Relaxed structures from a DFT study of V on Rh's site at the 1/2⟨110⟩ edge dislocation in Rh (Fm-3m)

They can include metastable forms and reference structures, such as a clean host or a free molecule. Learned potentials proposed many of the starting structures, and made any amorphous part.

The defect in the dipole's cell (Rh743V), relaxed in PBEsol with the first 502 atoms held:
744
Lattice="41.6992 0 0 0.0692 26.1953 2.3156 0 0 9.2623" pbc="T T T"
Rh 16.78 1.034 0.742
Rh 36.153 1.019 0.745
Rh 14 1.176 0.719
Rh 11.214 1.309 0.691
Rh 22.491 7.32 0.716
Rh 25.157 7.276 0.715
Rh 27.825 7.275 0.715
Rh 30.493 7.317 0.715
Rh 19.832 7.403 0.717
Rh 33.156 7.396 0.716
Rh 17.188 7.516 0.725
Rh 35.806 7.503 0.72
Rh 38.43 7.634 0.739
Rh 25.084 0.738 0.801
Rh 27.861 0.737 0.801
Rh 22.314 0.795 0.788
Rh 30.628 0.792 0.788
Rh 19.55 0.901 0.766
Rh 33.389 0.894 0.767
Rh 14.578 7.658 0.751
Rh 12.017 7.824 0.811
Rh 41.007 7.792 0.788
Rh 1.848 7.905 0.868
Rh 4.384 7.889 0.949
Rh 9.481 7.899 0.9
Rh 6.939 7.875 0.963
Rh 7.033 3.547 1.344
Rh 12.718 3.399 1.441
Rh 1.308 3.503 1.411
Rh 9.903 3.521 1.391
Rh 4.162 3.551 1.354
Rh 23.942 16.073 1.432
Rh 26.51 16.068 1.42
Rh 29.078 16.066 1.433
Rh 23.738 2.932 1.529
Rh 26.478 2.904 1.532
Rh 29.216 2.93 1.529
Rh 20.998 3.008 1.517
Rh 31.953 3.004 1.519
Rh 18.252 3.119 1.499
Rh 34.696 3.109 1.502
Rh 37.447 3.234 1.481
Rh 15.493 3.253 1.474
Rh 40.213 3.371 1.452
Rh 21.224 9.548 1.485
Rh 23.859 9.484 1.477
Rh 26.498 9.463 1.474
Rh 29.138 9.481 1.477
Rh 31.776 9.541 1.483
Rh 18.597 9.649 1.496
Rh 34.407 9.638 1.492
Rh 15.987 9.783 1.515
Rh 37.022 9.764 1.509
Rh 13.395 9.936 1.548
Rh 21.361 16.123 1.467
Rh 31.661 16.115 1.47
Rh 34.248 16.243 1.51
Rh 18.775 16.253 1.508
Rh 16.181 16.405 1.539
Rh 10.809 10.058 1.59
Rh 13.569 16.535 1.557
Rh 5.607 5.671 1.94
Rh 2.731 5.662 2.002
Rh 8.459 5.662 1.965
Rh 11.401 5.601 2.108
Rh 25.235 18.293 2.093
Rh 27.79 18.286 2.097
Rh 16.992 5.339 2.244
Rh 35.967 5.327 2.25
Rh 14.24 5.472 2.208
Rh 38.702 5.452 2.223
Rh 41.498 5.583 2.156
Rh 22.575 11.704 2.241
Rh 25.194 11.664 2.229
Rh 27.812 11.662 2.229
Rh 30.432 11.698 2.241
Rh 22.695 18.273 2.163
Rh 30.329 18.262 2.172
Rh 20.159 18.365 2.249
Rh 22.426 5.138 2.272
Rh 25.132 5.09 2.277
Rh 27.836 5.09 2.277
Rh 30.541 5.136 2.273
Rh 19.714 5.225 2.262
Rh 33.25 5.219 2.264
Rh 19.958 11.789 2.258
Rh 33.052 11.78 2.257
Rh 17.351 11.916 2.278
Rh 35.662 11.901 2.276
Rh 14.754 12.065 2.305
Rh 12.157 12.201 2.336
Rh 32.866 18.359 2.256
Rh 17.592 18.531 2.305
Rh 14.976 18.669 2.328
Rh 18.145 25.012 2.33
Rh 34.92 25 2.33
Rh 15.367 25.154 2.306
Rh 12.598 25.284 2.283
Rh 23.721 24.787 2.385
Rh 26.539 24.764 2.396
Rh 29.353 24.784 2.384
Rh 20.931 24.876 2.357
Rh 32.139 24.871 2.355
Rh 15.391 1.105 3.046
Rh 37.538 1.086 3.05
Rh 12.607 1.247 3.021
Rh 9.82 1.358 2.991
Rh 23.824 7.293 3.031
Rh 26.491 7.27 3.03
Rh 29.16 7.291 3.031
Rh 21.16 7.357 3.032
Rh 31.826 7.352 3.031
Rh 34.484 7.447 3.033
Rh 18.507 7.456 3.035
Rh 15.878 7.583 3.05
Rh 37.122 7.566 3.042
Rh 21.312 13.932 3.018
Rh 23.912 13.874 2.99
Rh 26.507 13.86 2.98
Rh 29.102 13.869 2.991
Rh 31.704 13.924 3.019
Rh 34.305 14.039 3.05
Rh 26.473 0.73 3.118
Rh 20.932 0.843 3.093
Rh 23.698 0.76 3.112
Rh 29.246 0.758 3.112
Rh 32.009 0.839 3.093
Rh 18.166 0.966 3.069
Rh 34.77 0.955 3.071
Rh 13.291 7.742 3.093
Rh 39.725 7.71 3.074
Rh 0.58 7.864 3.14
Rh 18.713 14.05 3.051
Rh 16.117 14.2 3.079
Rh 13.514 14.338 3.102
Rh 16.527 20.783 3.133
Rh 13.798 20.905 3.111
Rh 3.115 7.908 3.229
Rh 10.748 7.88 3.169
Rh 19.302 20.645 3.183
Rh 33.753 20.635 3.176
Rh 5.66 7.875 3.282
Rh 8.213 7.888 3.255
Rh 22.202 20.537 3.324
Rh 30.872 20.53 3.307
Rh 25.11 20.503 3.421
Rh 27.954 20.499 3.417
Rh 2.727 3.541 3.696
Rh 5.598 3.55 3.658
Rh 8.47 3.543 3.677
Rh 11.318 3.47 3.736
Rh 25.227 16.07 3.738
Rh 27.792 16.065 3.739
Rh 25.108 2.911 3.847
Rh 27.847 2.91 3.847
Rh 22.369 2.965 3.84
Rh 30.584 2.962 3.841
Rh 19.627 3.06 3.824
Rh 33.324 3.054 3.827
Rh 16.875 3.184 3.803
Rh 36.07 3.17 3.808
Rh 14.108 3.325 3.774
Rh 38.828 3.302 3.783
Rh 41.604 3.441 3.75
Rh 22.541 9.511 3.796
Rh 25.179 9.468 3.791
Rh 27.818 9.467 3.79
Rh 30.457 9.506 3.795
Rh 19.909 9.594 3.805
Rh 33.093 9.586 3.803
Rh 17.29 9.713 3.82
Rh 35.717 9.698 3.815
Rh 38.323 9.835 3.837
Rh 14.689 9.859 3.846
Rh 22.653 16.088 3.763
Rh 30.368 16.08 3.765
Rh 20.069 16.18 3.804
Rh 32.954 16.171 3.806
Rh 17.48 16.331 3.841
Rh 12.102 10.006 3.884
Rh 9.517 10.087 3.924
Rh 14.877 16.474 3.865
Rh 20.824 22.717 3.941
Rh 32.239 22.713 3.938
Rh 18.038 22.864 3.904
Rh 15.274 23.003 3.876
Rh 23.664 22.631 3.999
Rh 26.537 22.621 4.026
Rh 29.408 22.625 3.994
Rh 9.921 5.642 4.338
Rh 4.181 5.672 4.271
Rh 7.027 5.668 4.258
Rh 1.252 5.631 4.398
Rh 23.962 18.278 4.437
Rh 26.513 18.297 4.4
Rh 29.061 18.266 4.444
Rh 15.623 5.404 4.545
Rh 12.839 5.542 4.488
Rh 40.089 5.519 4.515
Rh 26.503 11.659 4.543
Rh 21.428 18.301 4.524
Rh 31.596 18.293 4.532
Rh 23.779 5.109 4.591
Rh 26.484 5.084 4.593
Rh 29.188 5.107 4.591
Rh 21.071 5.178 4.583
Rh 31.895 5.173 4.585
Rh 18.355 5.279 4.57
Rh 34.607 5.27 4.573
Rh 37.33 5.388 4.554
Rh 21.266 11.741 4.565
Rh 23.885 11.679 4.55
Rh 29.122 11.675 4.55
Rh 31.743 11.733 4.564
Rh 18.653 11.848 4.583
Rh 34.359 11.836 4.581
Rh 16.052 11.989 4.606
Rh 13.456 12.138 4.636
Rh 18.882 18.449 4.597
Rh 16.289 18.604 4.635
Rh 16.755 25.083 4.633
Rh 13.981 25.221 4.61
Rh 22.324 24.823 4.688
Rh 25.126 24.769 4.709
Rh 27.951 24.767 4.708
Rh 30.748 24.82 4.686
Rh 19.538 24.941 4.658
Rh 33.53 24.933 4.658
Rh 11.214 1.309 5.322
Rh 22.491 7.32 5.347
Rh 25.157 7.276 5.346
Rh 27.825 7.275 5.346
Rh 30.493 7.317 5.347
Rh 19.832 7.403 5.348
Rh 33.156 7.396 5.347
Rh 22.613 13.896 5.318
Rh 25.21 13.864 5.298
Rh 27.803 13.86 5.298
Rh 30.403 13.889 5.319
Rh 20.012 13.984 5.35
Rh 25.084 0.738 5.432
Rh 27.861 0.737 5.432
Rh 22.314 0.795 5.419
Rh 30.628 0.792 5.419
Rh 19.55 0.901 5.397
Rh 33.389 0.894 5.398
Rh 16.78 1.034 5.373
Rh 36.153 1.019 5.376
Rh 14 1.176 5.35
Rh 17.188 7.516 5.356
Rh 35.806 7.503 5.351
Rh 38.43 7.634 5.37
Rh 14.578 7.658 5.382
Rh 12.017 7.824 5.443
Rh 41.007 7.792 5.419
Rh 33.005 13.975 5.351
Rh 17.415 14.124 5.381
Rh 14.817 14.272 5.407
Rh 15.16 20.847 5.436
Rh 1.848 7.905 5.5
Rh 9.481 7.899 5.531
Rh 32.336 20.574 5.542
Rh 17.906 20.715 5.468
Rh 4.384 7.889 5.58
Rh 6.939 7.875 5.594
Rh 20.728 20.582 5.555
Rh 23.672 20.511 5.707
Rh 26.531 20.5 5.743
Rh 29.397 20.505 5.696
Rh 1.308 3.503 6.042
Rh 7.033 3.547 5.975
Rh 9.903 3.521 6.022
Rh 4.162 3.551 5.985
Rh 20.998 3.008 6.148
Rh 18.252 3.119 6.13
Rh 34.696 3.109 6.133
Rh 37.447 3.234 6.112
Rh 15.493 3.252 6.105
Rh 12.718 3.399 6.072
Rh 40.213 3.371 6.083
Rh 21.224 9.548 6.116
Rh 23.859 9.484 6.108
Rh 26.498 9.463 6.105
Rh 29.138 9.481 6.108
Rh 31.776 9.541 6.114
Rh 18.597 9.649 6.127
Rh 34.407 9.638 6.123
Rh 15.987 9.783 6.147
Rh 37.022 9.764 6.14
Rh 21.361 16.123 6.098
Rh 23.942 16.073 6.063
Rh 26.51 16.068 6.051
Rh 29.078 16.066 6.064
Rh 31.661 16.115 6.101
Rh 34.248 16.243 6.141
Rh 18.775 16.253 6.139
Rh 23.738 2.932 6.16
Rh 26.478 2.904 6.163
Rh 29.216 2.93 6.161
Rh 31.953 3.004 6.15
Rh 13.395 9.936 6.179
Rh 10.809 10.058 6.221
Rh 16.181 16.405 6.17
Rh 13.569 16.535 6.188
Rh 19.427 22.79 6.237
Rh 33.633 22.782 6.235
Rh 16.654 22.935 6.205
Rh 13.897 23.066 6.181
Rh 25.101 22.624 6.336
Rh 27.972 22.62 6.333
Rh 22.235 22.659 6.284
Rh 30.832 22.655 6.279
Rh 2.731 5.662 6.633
Rh 5.607 5.671 6.571
Rh 8.459 5.662 6.597
Rh 11.401 5.601 6.739
Rh 25.235 18.293 6.724
Rh 27.79 18.286 6.728
Rh 14.24 5.472 6.839
Rh 41.498 5.583 6.787
Rh 22.695 18.273 6.794
Rh 30.329 18.262 6.803
Rh 22.426 5.138 6.903
Rh 25.132 5.09 6.908
Rh 27.836 5.09 6.908
Rh 30.541 5.136 6.904
Rh 19.714 5.225 6.893
Rh 33.25 5.219 6.895
Rh 16.992 5.339 6.875
Rh 35.967 5.327 6.881
Rh 38.702 5.452 6.854
Rh 22.575 11.704 6.872
Rh 25.194 11.664 6.86
Rh 27.812 11.662 6.861
Rh 30.432 11.698 6.872
Rh 19.958 11.789 6.889
Rh 33.052 11.78 6.888
Rh 17.351 11.916 6.909
Rh 35.662 11.901 6.907
Rh 14.754 12.065 6.936
Rh 20.159 18.365 6.88
Rh 32.866 18.359 6.887
Rh 17.592 18.531 6.936
Rh 15.367 25.154 6.937
Rh 12.598 25.284 6.914
Rh 12.157 12.201 6.967
Rh 14.976 18.669 6.959
Rh 23.721 24.787 7.016
Rh 26.539 24.764 7.027
Rh 29.353 24.784 7.015
Rh 20.931 24.876 6.988
Rh 32.139 24.871 6.986
Rh 18.145 25.012 6.961
Rh 34.92 25 6.961
Rh 9.82 1.358 7.622
Rh 21.312 13.932 7.649
Rh 23.912 13.874 7.621
Rh 26.507 13.86 7.611
Rh 29.102 13.869 7.622
Rh 31.704 13.924 7.65
Rh 26.473 0.73 7.749
Rh 20.932 0.843 7.724
Rh 23.698 0.76 7.743
Rh 29.246 0.758 7.742
Rh 32.009 0.839 7.724
Rh 18.166 0.966 7.7
Rh 34.77 0.955 7.702
Rh 15.391 1.105 7.677
Rh 37.538 1.086 7.681
Rh 12.607 1.247 7.652
Rh 23.824 7.293 7.662
Rh 26.491 7.27 7.661
Rh 29.16 7.291 7.662
Rh 21.16 7.357 7.663
Rh 31.826 7.352 7.662
Rh 34.484 7.447 7.663
Rh 18.507 7.456 7.666
Rh 15.878 7.583 7.681
Rh 37.122 7.566 7.673
Rh 13.291 7.742 7.723
Rh 39.725 7.71 7.705
Rh 34.305 14.039 7.682
Rh 18.713 14.05 7.682
Rh 16.117 14.2 7.711
Rh 13.514 14.338 7.733
Rh 13.798 20.905 7.742
Rh 0.58 7.864 7.771
Rh 10.748 7.88 7.8
Rh 19.302 20.645 7.814
Rh 33.753 20.635 7.808
Rh 16.527 20.783 7.764
Rh 3.115 7.909 7.86
Rh 5.66 7.875 7.913
Rh 8.213 7.888 7.885
Rh 30.872 20.53 7.938
Rh 22.202 20.537 7.955
Rh 27.955 20.499 8.048
Rh 25.11 20.503 8.052
Rh 2.727 3.541 8.327
Rh 5.598 3.55 8.288
Rh 8.47 3.543 8.308
Rh 16.874 3.183 8.434
Rh 36.07 3.17 8.439
Rh 14.108 3.325 8.405
Rh 38.828 3.302 8.414
Rh 41.604 3.441 8.381
Rh 11.318 3.469 8.366
Rh 22.541 9.511 8.427
Rh 25.179 9.468 8.421
Rh 27.818 9.467 8.421
Rh 30.457 9.506 8.426
Rh 19.909 9.594 8.436
Rh 33.093 9.586 8.434
Rh 35.717 9.698 8.446
Rh 22.653 16.088 8.394
Rh 25.227 16.07 8.369
Rh 27.792 16.065 8.37
Rh 30.368 16.08 8.396
Rh 20.069 16.18 8.434
Rh 32.954 16.171 8.437
Rh 25.108 2.911 8.478
Rh 27.847 2.91 8.478
Rh 22.369 2.965 8.471
Rh 30.584 2.962 8.472
Rh 19.627 3.06 8.455
Rh 33.324 3.054 8.457
Rh 17.29 9.713 8.451
Rh 38.323 9.835 8.468
Rh 14.689 9.859 8.477
Rh 12.102 10.006 8.515
Rh 17.48 16.331 8.471
Rh 14.877 16.474 8.496
Rh 18.038 22.864 8.535
Rh 15.274 23.003 8.507
Rh 9.517 10.087 8.555
Rh 23.664 22.631 8.631
Rh 29.408 22.625 8.625
Rh 20.824 22.717 8.572
Rh 32.239 22.713 8.569
Rh 26.537 22.621 8.657
Rh 4.181 5.672 8.902
Rh 7.027 5.668 8.889
Rh 1.251 5.631 9.029
Rh 9.921 5.642 8.969
Rh 26.513 18.297 9.031
Rh 12.839 5.542 9.119
Rh 40.089 5.519 9.145
Rh 23.962 18.278 9.068
Rh 29.061 18.266 9.075
Rh 23.779 5.109 9.221
Rh 26.484 5.084 9.224
Rh 29.188 5.107 9.222
Rh 21.071 5.178 9.214
Rh 31.895 5.173 9.216
Rh 18.355 5.279 9.201
Rh 34.607 5.27 9.204
Rh 15.623 5.404 9.176
Rh 37.33 5.388 9.185
Rh 21.266 11.741 9.196
Rh 23.885 11.679 9.181
Rh 26.503 11.659 9.174
Rh 29.122 11.675 9.181
Rh 31.743 11.733 9.195
Rh 18.653 11.848 9.214
Rh 34.359 11.836 9.212
Rh 16.052 11.989 9.237
Rh 21.428 18.301 9.155
Rh 31.596 18.293 9.163
Rh 18.882 18.449 9.228
Rh 13.981 25.221 9.241
Rh 13.456 12.138 9.266
Rh 16.289 18.604 9.266
Rh 22.324 24.823 9.319
Rh 25.126 24.769 9.34
Rh 27.95 24.767 9.339
Rh 30.748 24.82 9.317
Rh 19.538 24.941 9.289
Rh 33.53 24.933 9.288
Rh 16.755 25.083 9.264
Rh 22.613 13.896 9.949
Rh 25.21 13.864 9.928
Rh 27.803 13.861 9.929
Rh 30.403 13.889 9.95
Rh 20.012 13.984 9.981
Rh 33.005 13.975 9.982
Rh 17.415 14.124 10.012
Rh 14.817 14.272 10.038
Rh 17.906 20.715 10.099
Rh 15.16 20.847 10.066
Rh 20.728 20.582 10.186
Rh 32.336 20.574 10.173
Rh 23.673 20.511 10.338
Rh 29.397 20.505 10.327
Rh 26.531 20.5 10.374
Rh 16.654 22.935 10.836
Rh 13.897 23.066 10.812
Rh 22.235 22.659 10.915
Rh 30.833 22.655 10.91
Rh 19.427 22.79 10.867
Rh 33.633 22.782 10.866
Rh 25.101 22.624 10.966
Rh 27.972 22.619 10.964
Rh 38.925 1.153 0.724
Rh 0.006 1.285 0.7
Rh 2.791 1.379 0.672
Rh 5.601 1.408 0.656
Rh 8.422 1.389 0.664
Rh 39.621 9.912 1.538
Rh 36.845 16.39 1.54
Rh 0.509 10.043 1.577
Rh 3.093 10.105 1.612
Rh 5.663 10.102 1.631
Rh 8.228 10.102 1.623
Rh 39.461 16.52 1.559
Rh 0.391 16.621 1.571
Rh 10.94 16.633 1.567
Rh 3.026 16.688 1.572
Rh 5.662 16.71 1.581
Rh 8.3 16.693 1.576
Rh 7.061 25.435 2.25
Rh 38.262 12.043 2.299
Rh 40.862 12.182 2.328
Rh 35.438 18.519 2.308
Rh 38.057 18.653 2.328
Rh 12.33 18.78 2.333
Rh 40.71 18.762 2.338
Rh 6.997 18.896 2.339
Rh 9.669 18.858 2.334
Rh 37.693 25.135 2.309
Rh 40.459 25.262 2.287
Rh 1.519 25.369 2.266
Rh 4.286 25.431 2.251
Rh 9.834 25.385 2.261
Rh 1.766 12.273 2.36
Rh 4.364 12.308 2.383
Rh 6.959 12.309 2.386
Rh 9.556 12.281 2.368
Rh 1.683 18.846 2.364
Rh 4.319 18.892 2.363
Rh 40.315 1.221 3.028
Rh 1.398 1.339 3.001
Rh 4.191 1.401 2.977
Rh 7.014 1.404 2.972
Rh 36.903 14.182 3.077
Rh 39.506 14.32 3.098
Rh 0.417 14.414 3.113
Rh 10.9 14.44 3.119
Rh 3.044 14.498 3.134
Rh 5.668 14.5 3.137
Rh 8.282 14.497 3.133
Rh 36.521 20.767 3.131
Rh 39.249 20.885 3.113
Rh 0.264 20.985 3.1
Rh 2.967 21.034 3.109
Rh 11.083 21.004 3.098
Rh 5.667 21.084 3.091
Rh 8.372 21.065 3.093
Rh 35.545 16.317 3.842
Rh 1.571 23.195 3.844
Rh 9.782 23.215 3.842
Rh 4.301 23.252 3.836
Rh 7.039 23.261 3.836
Rh 40.915 9.982 3.872
Rh 1.802 10.085 3.912
Rh 4.379 10.107 3.942
Rh 6.945 10.1 3.946
Rh 38.15 16.456 3.865
Rh 12.256 16.589 3.878
Rh 40.777 16.575 3.878
Rh 1.72 16.682 3.894
Rh 4.332 16.728 3.899
Rh 6.98 16.707 3.892
Rh 9.622 16.667 3.886
Rh 35.019 22.852 3.903
Rh 37.779 22.985 3.878
Rh 12.524 23.124 3.856
Rh 40.53 23.102 3.859
Rh 36.964 11.971 4.603
Rh 39.562 12.115 4.629
Rh 34.149 18.441 4.602
Rh 36.745 18.589 4.638
Rh 13.652 18.728 4.647
Rh 39.37 18.711 4.65
Rh 36.308 25.068 4.634
Rh 39.077 25.2 4.613
Rh 0.141 25.32 4.591
Rh 11.216 25.34 4.586
Rh 2.902 25.401 4.572
Rh 5.672 25.441 4.563
Rh 8.449 25.417 4.568
Rh 0.464 12.235 4.661
Rh 10.856 12.248 4.668
Rh 3.066 12.304 4.689
Rh 5.662 12.31 4.704
Rh 8.256 12.3 4.695
Rh 0.367 18.81 4.652
Rh 10.998 18.823 4.65
V 3 18.876 4.651
Rh 5.636 18.901 4.652
Rh 8.346 18.883 4.651
Rh 0.006 1.285 5.331
Rh 2.791 1.377 5.305
Rh 5.601 1.407 5.287
Rh 8.419 1.386 5.294
Rh 38.928 1.151 5.354
Rh 35.604 14.11 5.38
Rh 38.205 14.254 5.404
Rh 12.208 14.395 5.426
Rh 40.816 14.381 5.422
Rh 1.735 14.471 5.439
Rh 9.59 14.474 5.443
Rh 37.886 20.83 5.435
Rh 40.61 20.938 5.419
Rh 1.634 21.002 5.402
Rh 9.729 21.042 5.41
Rh 12.44 20.959 5.419
Rh 4.302 21.053 5.398
Rh 7.017 21.08 5.405
Rh 4.352 14.513 5.451
Rh 6.969 14.511 5.452
Rh 35.145 20.703 5.464
Rh 39.62 9.91 6.169
Rh 0.509 10.043 6.207
Rh 3.093 10.104 6.245
Rh 36.845 16.39 6.171
Rh 39.46 16.521 6.187
Rh 0.391 16.622 6.197
Rh 10.94 16.633 6.198
Rh 3.026 16.71 6.187
Rh 5.662 16.71 6.207
Rh 8.301 16.694 6.203
Rh 36.4 22.92 6.205
Rh 39.153 23.046 6.182
Rh 0.189 23.166 6.168
Rh 2.936 23.23 6.151
Rh 8.413 23.245 6.153
Rh 11.152 23.175 6.163
Rh 5.683 23.279 6.153
Rh 5.663 10.102 6.262
Rh 8.229 10.099 6.254
Rh 38.263 12.043 6.93
Rh 35.438 18.519 6.94
Rh 1.682 18.847 6.94
Rh 4.318 18.894 6.939
Rh 37.692 25.135 6.94
Rh 40.459 25.262 6.918
Rh 1.521 25.368 6.896
Rh 4.285 25.43 6.881
Rh 7.062 25.435 6.88
Rh 9.834 25.385 6.892
Rh 40.862 12.182 6.959
Rh 1.765 12.274 6.99
Rh 4.366 12.309 7.014
Rh 6.958 12.309 7.017
Rh 9.555 12.281 6.999
Rh 38.057 18.653 6.963
Rh 12.33 18.78 6.965
Rh 40.709 18.764 6.964
Rh 6.997 18.899 6.964
Rh 9.669 18.858 6.968
Rh 1.397 1.34 7.632
Rh 4.191 1.401 7.608
Rh 7.014 1.403 7.604
Rh 40.315 1.221 7.66
Rh 36.904 14.183 7.708
Rh 39.508 14.32 7.729
Rh 0.425 14.43 7.746
Rh 39.251 20.886 7.74
Rh 0.264 20.985 7.726
Rh 11.083 21.004 7.729
Rh 2.968 21.054 7.725
Rh 5.668 21.085 7.716
Rh 8.371 21.066 7.72
Rh 10.899 14.44 7.75
Rh 3.044 14.481 7.77
Rh 5.66 14.515 7.769
Rh 8.28 14.497 7.764
Rh 36.521 20.767 7.762
Rh 40.914 9.983 8.502
Rh 1.802 10.084 8.543
Rh 35.545 16.318 8.473
Rh 38.15 16.458 8.497
Rh 12.256 16.589 8.509
Rh 40.773 16.575 8.508
Rh 1.709 16.662 8.516
Rh 4.343 16.706 8.522
Rh 6.982 16.707 8.522
Rh 9.622 16.668 8.518
Rh 35.019 22.852 8.534
Rh 37.779 22.985 8.508
Rh 12.523 23.124 8.487
Rh 40.527 23.103 8.49
Rh 1.566 23.197 8.469
Rh 9.782 23.215 8.472
Rh 4.305 23.254 8.462
Rh 7.043 23.262 8.468
Rh 4.38 10.106 8.572
Rh 6.945 10.101 8.576
Rh 36.964 11.971 9.233
Rh 34.145 18.441 9.233
Rh 39.076 25.2 9.246
Rh 0.14 25.319 9.223
Rh 11.216 25.34 9.218
Rh 2.901 25.404 9.204
Rh 5.673 25.439 9.196
Rh 8.45 25.417 9.201
Rh 39.562 12.116 9.259
Rh 0.463 12.236 9.29
Rh 10.856 12.248 9.299
Rh 3.066 12.298 9.32
Rh 5.662 12.312 9.334
Rh 8.256 12.3 9.326
Rh 36.741 18.589 9.269
Rh 13.656 18.728 9.279
Rh 39.376 18.711 9.281
Rh 0.322 18.808 9.283
Rh 11.002 18.823 9.282
Rh 3 18.874 9.283
Rh 5.681 18.901 9.282
Rh 8.338 18.883 9.282
Rh 36.308 25.068 9.266
Rh 35.604 14.11 10.011
Rh 38.205 14.254 10.035
Rh 1.617 21.021 10.042
Rh 9.728 21.04 10.04
Rh 4.317 21.072 10.038
Rh 7.02 21.082 10.038
Rh 12.208 14.395 10.057
Rh 40.813 14.38 10.053
Rh 1.733 14.468 10.075
Rh 4.354 14.509 10.087
Rh 6.972 14.51 10.084
Rh 9.59 14.474 10.074
Rh 35.146 20.702 10.095
Rh 37.886 20.829 10.066
Rh 40.607 20.939 10.053
Rh 12.44 20.958 10.05
Rh 36.401 22.92 10.836
Rh 39.154 23.046 10.815
Rh 0.202 23.153 10.798
Rh 2.936 23.245 10.775
Rh 8.412 23.245 10.785
Rh 11.152 23.174 10.794
Rh 5.67 23.264 10.782
